First-principles data

Calculations on scandium orthophosphate [I-4, #82] with GGA-PBE yield an E_f of -2.8 eV/atom.